Computed values

PbSiC2 (space group R3m), (11-20) surface, 10.2 Å film by GGA-PBEsol → E_vac − EF 4.58 eV
Ti3NbCN3 (space group Cm), (010) surface, 7.5 Å film by r²SCAN → E_vac − EF 3.23 eV